First-principles data

Formula	Case	Functional	Remark	log10 of the prefactor of the reaction from the adsorbed state in s⁻¹ at 250 °C	log k (base 10, k in s⁻¹) for the surface reaction from the adsorbed state at 250 °C
clean (111) facet of Cu	reaction RuO4 → RuO3* + O* at a full inhibitor layer of butylamine (bound by BuNH2 → C4H10N* + ½ H2; 6.1 per nm²), 1.48 nm² cell, gas at 10 Pa	transition-state theory on r2SCAN+rVV10	not checked against measurements; from a constrained structure, not a true saddle; the adsorbed precursor is ionized, so this holds only at about one per cell; the rate leaves out the wait in a deeper state, so may be far too fast; the top may be a constrained point on the way into the layer; with estimated vibrations	12.1	-0.4